At the PBEsol + a wind-force scattering model level, the migration of a lattice Si atom into a neighboring V_Si site in CaSi (calcium monosilicide) [Cmcm, No. 63] (jump distance 2.44 Å, fractional displacement (0, -0.14, -0.5)) (remark: the same calculation in r2SCAN missed its lab check) shows an electromigration wind-force coefficient K, Z*_wind × ρ, with j parallel to the jump vector (negative = force in the direction of electron flow) of -368 μΩ-cm.
According to r2SCAN+rVV10, the band of the C-H stretch of CH2 bonded to C and N (the lower in wavenumber of 2 such; one mode per cell) at the reacting site after the step O-H* + Hf(NEtMe)4 → O-Hf(NEtMe)3* + HNEtMe on α-cristobalite SiO2(101) with 4.9 single silanols per nm² (1.6 nm² cell) (remark: such values missed their lab check in r2SCAN+rVV10; the product may have lower forms) has an ω_harm of 2922 1/cm, an anharmonic wavenumber estimated from a Morse potential of 2791 1/cm and a harmonic freq. (deuterated, H → D) of 2133 1/cm.